Crystal & Case & Method & Remark & Height above the topmost non-hydrogen atom of the adsorbate-free surface [Å] \\
\hline
HfO₂(001) (monoclinic, fluorinated, bridging F: 7.6 nm⁻²) & F atom (bonded to Cl; F-Cl 1.59 Å) of intact adsorbed ClF3, at a coverage of 0.95/nm² & r2SCAN+rVV10 & one of several forms of this termination; the surface is metastable, as it has a lower form; at best metastable, as a reacted form is lower & 2.6 \\